Computed values

formula & case & method & remark & result \\
\hline
clean (100) surface of silicon with buckled dimers in a p(2×2) arrangement & one impact of a neutral 50 eV Ar atom, incident at 75° from the normal, on a line that passes 0.90 Å from Si at the top and 1.96 Å from Si 0.7 Å below the top, slab at 0 K & r2SCAN molecular dynamics & not checked against measurements; one trajectory, not a mean & kinetic energy of the scattered Ar 38.34 eV; E_f/Ei of the scattered Ar 76.7 %; outgoing angle of the reflected argon atom with respect to the surface normal 71 deg; deflection angle of the reflected Ar from its incoming direction 34 deg \\
(0001) facet of a graphite crystal & one impact of a neutral 14 eV Ar atom, 45° off normal, 0 K slab, initial line of flight 1.90 and 1.47 Å from two outermost-layer C atoms & r2SCAN molecular dynamics & not checked against measurements; one trajectory, not a mean & kinetic energy of the scattered Ar 6.30 eV; E_f/Ei of the scattered Ar 45.0 %; outgoing angle of the reflected argon atom with respect to the surface normal 58 deg; deflection angle of the reflected Ar from its incoming direction 77 deg \\
fluorinated monoclinic HfO₂(-111) surface with 18.3 F atoms per nm² & one impact of a neutral 25 eV Ar atom, incident along the normal, aimed at a point 0.1 Å from the highest atom, which is F, on a line that passes 0.08 Å from F 1.8 Å above the top and 0.69 Å from Hf at the top, slab at 0 K & r2SCAN molecular dynamics & not checked against measurements; the total energy wasn't well conserved; one trajectory, not a mean & kinetic energy of the scattered Ar 0.34 eV; E_f/Ei of the scattered Ar 1.4 % \\
pristine molybdenum (110) surface & one impact of a neutral 15 eV Ar atom, incident along the normal, on a line that passes 0.87 Å from Mo at the top and 0.84 Å from Mo 2.1 Å below the top, slab at 0 K & r2SCAN molecular dynamics & not checked against measurements; one trajectory, not a mean & kinetic energy of the scattered Ar 6.43 eV; E_f/Ei of the scattered Ar 42.9 %; outgoing angle of the reflected argon atom with respect to the surface normal 38 deg; deflection angle of the reflected Ar from its incoming direction 142 deg \\
amorphous SiO₂ with free OH at a surface density of 1.4 groups/nm² & one impact of a neutral 25 eV Ar atom, incident along the normal, aimed at a point 0.1 Å from the highest Si atom, on a line that passes 1.28 Å from O at the top and 1.96 Å from H 0.1 Å above the top, slab at 0 K & r2SCAN molecular dynamics & not checked against measurements; one trajectory, not a mean; a learned potential made the glass & kinetic energy of the scattered Ar 3.37 eV; E_f/Ei of the scattered Ar 13.5 %; outgoing angle of the reflected argon atom with respect to the surface normal 36 deg; deflection angle of the reflected Ar from its incoming direction 144 deg \\
clean (100) surface of MgO & one impact of a neutral 35 eV Ar atom, incident along the normal, on a line that passes 1.09 Å from O at the top and 1.11 Å from Mg at the top, slab at 0 K & r2SCAN molecular dynamics & not checked against measurements; the total energy wasn't well conserved; one trajectory, not a mean & kinetic energy of the scattered Ar 7.25 eV; E_f/Ei of the scattered Ar 20.7 % \\
bare Cu(111) & one impact of a neutral 75 eV Ar atom, incident along the normal, aimed at a point 0.1 Å from the highest Cu atom, on a line that passes 0.10 Å from Cu at the top and 1.36 Å from Cu 2.1 Å below the top, slab at 0 K & r2SCAN molecular dynamics & not checked against measurements; the pseudopotentials make the closest collision's repulsion too high; one trajectory, not a mean & kinetic energy of the scattered Ar 7.16 eV; E_f/Ei of the scattered Ar 9.5 %; outgoing angle of the reflected argon atom with respect to the surface normal 23 deg; deflection angle of the reflected Ar from its incoming direction 157 deg \\
MoS₂ in the monolayer limit & one impact of a neutral 15 eV Ar atom, incident along the normal, aimed at a point 0.1 Å from the highest atom, which is S, on a line that passes 0.10 Å from S at the top and 1.73 Å from Mo 1.6 Å below the top, slab at 0 K & r2SCAN molecular dynamics & not checked against measurements; one trajectory, not a mean & kinetic energy of the scattered Ar 1.18 eV; E_f/Ei of the scattered Ar 7.9 %; outgoing angle of the reflected argon atom with respect to the surface normal 8 deg; deflection angle of the reflected Ar from its incoming direction 172 deg \\